Calculated properties

formula  system  theory  remark  result
H_i at the SiO2/GaN interface for both polarities of GaN  site in GaN, distance to interface 1 = 5.0 Å, GaN(0001) of Ga polarity next to SiO2, q = +1: bound to 1 N, q = -1: bound to 3 Ga  TASK  one site in one model; a metastable level in HSE06; the same calculation in HSE06 missed its lab check  ε(0/-1) − E_VBM, GaN 1.30 eV
V_N defect in the interface region of Al2O3 on GaN(0001)  d = 3.5 Å from interface 2 into GaN, (000-1) N-face of GaN abutting Al2O3, NN: 4 Ga  DFT-r2SCAN  one site in one model; not converged with the cell's size; the same calculation in HSE06 missed its lab check  ε(+3/+1) − E_VBM, GaN 0.09 eV